Calculated properties

formula, space group, system, functional, remark, result
Si2GeSn, P1, "Sb substituting for Sn (next to 4 Si), 1 in 8", LDA, -, theoretical gap between filled and empty levels 0.000 eV
MgGeO3 ilmenite, -, "Pt(Mg) center, sublattice concentration 1/8", LDA, -, theoretical gap between filled and empty levels 0.731 eV
As1 In3 S1 Se2, Pmn21, "Ge(As) center, sublattice concentration 1/4", PBEsol, -, theoretical gap between filled and empty levels 0.000 eV
Ge1 O8 Ti3, P-4m2, "v(Ge)× center, periodic cell with 48 atoms", DD-RSH-CAM, -, theoretical gap between filled and empty levels 3.030 eV; net spin moment of the cell 4 μB; largest spin moment on one atom 0.858 μB
SnGe10Si, Cm, -, HSE06, -, theoretical gap between filled and empty levels 0.130 eV
Hf1 N4 O6 Ti5, Cm, "Si(N) center (site 1 of 4), sublattice concentration 1/12", HISS, -, theoretical gap between filled and empty levels 1.708 eV; net spin moment of the cell 1 μB; largest spin moment on one atom 0.293 μB
ilmenite-type ZnSnO3, -, "Co(Zn) center, sublattice concentration 1/8", PBEsol, -, theoretical gap between filled and empty levels 0.000 eV
β-Cu3V2O8, -, "W(V) center, sublattice concentration 1/4", HSE06, not the ground state, theoretical gap between filled and empty levels 0.202 eV; net spin moment of the cell 5 μB; largest spin moment on one atom 0.746 μB
Al4 As1 In2 Sb5, P1, "v(Al)× center (site 4 of 4), periodic cell with 24 atoms", SCAN, -, theoretical gap between filled and empty levels 0.000 eV
strontium lanthanum tin oxide (SrLa2SnO6), R3, "Ce(La) center (site 2 of 2), sublattice concentration 1/8", RS-DDH, -, theoretical gap between filled and empty levels 3.378 eV; net spin moment of the cell 1 μB; largest spin moment on one atom 0.976 μB
indium gallium aluminum telluride (In2GaAlTe4), I-42m, "Cd(In) center, sublattice concentration 1/8", HSE06, -, theoretical gap between filled and empty levels 0.000 eV
YSc4Ir5 intermetallic, P4/mmm, "Mg(Sc) center (8-fold site), sublattice concentration 1/16", HSE06, -, theoretical gap between filled and empty levels 0.000 eV